Computed values

formula & case & theory & remark & principal ¹⁷O hyperfine value (smallest in size) [MHz] & principal ¹⁷O hyperfine value (middle in size) [MHz] & principal ¹⁷O hyperfine value (largest in size) [MHz] & core-polarization part of the isotropic ¹⁷O hyperfine coupling [MHz] \\
\hline
α-quartz silica & B–As complex (B$_\text{Si}$–As$_\text{Si}$), charge -1, spin 1/2, about C1 symmetry, nucleus: O with 1 Si at 1.61 Å and 1 As at 1.75 Å, 1.75 Å from the atom with the most spin & DFT-HSE06 & this charge is never the stable one & -16.8 & -17.0 & -38.6 & 5.03 \\